Computed values

[PET-MAD-S 1.6 (machine-learned potential)] TaNbW2S7O (space group Cm, no. 8) (remark: doubtful: the cell and its end members may not have kept one structure): enthalpy of mixing ΔH_mix from the Cmm2 end members TaNbW2O8 and TaNbW2S8 = 57.23 meV per atom